BN in F-43m, Ca on B's site
functional: DD-RSH-CAM
remark: not converged with the cell's size; this method missed its lab check on levels
emission width at 300 K (electron capture at charge 0): 0.72 eV